- ZrCu3Si2 (space group P4/nmm, #129): DFT-r2SCAN ρ_calc 6.62 g/cm^3, E_compound − E_competing phases 95 meV per atom, cohesive energy Ec 4.79 eV atom⁻¹, density of states at the Fermi energy 0.31 per eV per atom